- Rh₅BeGa₄ (space group #123): r2SCAN imaginary dielectric function ε_2 (interband only) at 0.5 eV 20, imaginary dielectric function ε_2 (interband only) at 0.75 eV 15, imaginary dielectric function ε_2 (interband only) at 1 eV 19, imaginary dielectric function ε_2 (interband only) at 1.25 eV 21, imaginary dielectric function ε_2 (interband only) at 1.5 eV 20, imaginary dielectric function ε_2 (interband only) at 2 eV 16
- Y4Pd3Ga16 (space group P4/mmm): r2SCAN imaginary dielectric function ε_2 (interband only) at 3 eV 19, imaginary dielectric function ε_2 (interband only) at 5 eV 8.5
- CaMg8Ga4 (space group I4/mmm): r2SCAN imaginary dielectric function ε_2 (interband only) at 0.5 eV 91, imaginary dielectric function ε_2 (interband only) at 0.75 eV 57, imaginary dielectric function ε_2 (interband only) at 1 eV 53, imaginary dielectric function ε_2 (interband only) at 1.25 eV 46, imaginary dielectric function ε_2 (interband only) at 1.5 eV 36, imaginary dielectric function ε_2 (interband only) at 2 eV 21
- BaTe3 (space group Pmm2): r2SCAN+rVV10 imaginary dielectric function ε_2 (interband only) at 0.5 eV 40, imaginary dielectric function ε_2 (interband only) at 0.75 eV 9.1, imaginary dielectric function ε_2 (interband only) at 1 eV 5.7, imaginary dielectric function ε_2 (interband only) at 1.25 eV 5.4, imaginary dielectric function ε_2 (interband only) at 1.5 eV 4.1, imaginary dielectric function ε_2 (interband only) at 2 eV 3.2
- Ag4Al3 (space group Cm): r2SCAN imaginary dielectric function ε_2 (interband only) at 3 eV 9.5, imaginary dielectric function ε_2 (interband only) at 5 eV 3.4
- CuAu₆In (space group #123): r2SCAN imaginary dielectric function ε_2 (interband only) at 3 eV 10, imaginary dielectric function ε_2 (interband only) at 5 eV 5.0
- LaScPt₂Zn₂ (space group #164): r2SCAN imaginary dielectric function ε_2 (interband only) at 3 eV 14, imaginary dielectric function ε_2 (interband only) at 5 eV 6.0
- Cu₂As₂Se₅ (space group #12): r2SCAN+rVV10 imaginary dielectric function ε_2 (interband only) at 0.5 eV 11, imaginary dielectric function ε_2 (interband only) at 0.75 eV 8.6, imaginary dielectric function ε_2 (interband only) at 1 eV 8.8, imaginary dielectric function ε_2 (interband only) at 1.25 eV 8.1, imaginary dielectric function ε_2 (interband only) at 1.5 eV 9.1, imaginary dielectric function ε_2 (interband only) at 2 eV 8.4
- AuSn₂GeTe₄ (space group #10): r2SCAN+rVV10 imaginary dielectric function ε_2 (interband only) at 3 eV 15, imaginary dielectric function ε_2 (interband only) at 5 eV 3.3
- Sc₃AuZn₈ (space group #160): r2SCAN imaginary dielectric function ε_2 (interband only) at 3 eV 11, imaginary dielectric function ε_2 (interband only) at 5 eV 12
- Y2Pd3PtIn2 (space group P3m1): r2SCAN imaginary dielectric function ε_2 (interband only) at 3 eV 8.9, imaginary dielectric function ε_2 (interband only) at 5 eV 7.9
- Y₃Ir₈Zn (space group #160): r2SCAN imaginary dielectric function ε_2 (interband only) at 0.5 eV 94, imaginary dielectric function ε_2 (interband only) at 0.75 eV 72, imaginary dielectric function ε_2 (interband only) at 1 eV 54, imaginary dielectric function ε_2 (interband only) at 1.25 eV 47, imaginary dielectric function ε_2 (interband only) at 1.5 eV 40, imaginary dielectric function ε_2 (interband only) at 2 eV 40
- Hf₆RhIn₂ (space group #189): r2SCAN imaginary dielectric function ε_2 (interband only) at 3 eV 11, imaginary dielectric function ε_2 (interband only) at 5 eV 9.8
- SrCa2Zn6 (space group P6/mmm): r2SCAN imaginary dielectric function ε_2 (interband only) at 3 eV 3.9, imaginary dielectric function ε_2 (interband only) at 5 eV 4.4
- Sr₂Au₆Ga (space group #225): r2SCAN imaginary dielectric function ε_2 (interband only) at 0.5 eV 22, imaginary dielectric function ε_2 (interband only) at 0.75 eV 32, imaginary dielectric function ε_2 (interband only) at 1 eV 34, imaginary dielectric function ε_2 (interband only) at 1.25 eV 28, imaginary dielectric function ε_2 (interband only) at 1.5 eV 14, imaginary dielectric function ε_2 (interband only) at 2 eV 20
- CaPd7Ge2 (space group I4/mmm): r2SCAN imaginary dielectric function ε_2 (interband only) at 0.5 eV 79, imaginary dielectric function ε_2 (interband only) at 0.75 eV 51, imaginary dielectric function ε_2 (interband only) at 1 eV 31, imaginary dielectric function ε_2 (interband only) at 1.25 eV 20, imaginary dielectric function ε_2 (interband only) at 1.5 eV 25, imaginary dielectric function ε_2 (interband only) at 2 eV 22
- SrAu₂Sb₂ (space group #11): r2SCAN+rVV10 imaginary dielectric function ε_2 (interband only) at 0.5 eV 42, imaginary dielectric function ε_2 (interband only) at 0.75 eV 28, imaginary dielectric function ε_2 (interband only) at 1 eV 17, imaginary dielectric function ε_2 (interband only) at 1.25 eV 11, imaginary dielectric function ε_2 (interband only) at 1.5 eV 14, imaginary dielectric function ε_2 (interband only) at 2 eV 16
- Mg₅In₄ (space group #139): r2SCAN imaginary dielectric function ε_2 (interband only) at 3 eV 4.5, imaginary dielectric function ε_2 (interband only) at 5 eV 0.90
- LaAg₂Sn₂ (space group #129): r2SCAN imaginary dielectric function ε_2 (interband only) at 0.5 eV 50, imaginary dielectric function ε_2 (interband only) at 0.75 eV 26, imaginary dielectric function ε_2 (interband only) at 1 eV 23, imaginary dielectric function ε_2 (interband only) at 1.25 eV 25, imaginary dielectric function ε_2 (interband only) at 1.5 eV 23, imaginary dielectric function ε_2 (interband only) at 2 eV 19
- MnFeSi (space group P-62m): r2SCAN imaginary dielectric function ε_2 (interband only) at 3 eV 13, imaginary dielectric function ε_2 (interband only) at 5 eV 8.2
- CaNiGaSi (space group #160): r2SCAN imaginary dielectric function ε_2 (interband only) at 0.5 eV 37, imaginary dielectric function ε_2 (interband only) at 0.75 eV 19, imaginary dielectric function ε_2 (interband only) at 1 eV 16, imaginary dielectric function ε_2 (interband only) at 1.25 eV 13, imaginary dielectric function ε_2 (interband only) at 1.5 eV 9.9, imaginary dielectric function ε_2 (interband only) at 2 eV 10
- La₂BiN (space group #129): r2SCAN+rVV10 imaginary dielectric function ε_2 (interband only) at 0.5 eV 6.7, imaginary dielectric function ε_2 (interband only) at 0.75 eV 5.5, imaginary dielectric function ε_2 (interband only) at 1 eV 4.7, imaginary dielectric function ε_2 (interband only) at 1.25 eV 5.0, imaginary dielectric function ε_2 (interband only) at 1.5 eV 5.8, imaginary dielectric function ε_2 (interband only) at 2 eV 7.6
- Pd₃InSb₈ (space group #148): r2SCAN+rVV10 imaginary dielectric function ε_2 (interband only) at 3 eV 17, imaginary dielectric function ε_2 (interband only) at 5 eV 5.3
- ScZn₂Al (space group #123): r2SCAN imaginary dielectric function ε_2 (interband only) at 3 eV 13, imaginary dielectric function ε_2 (interband only) at 5 eV 11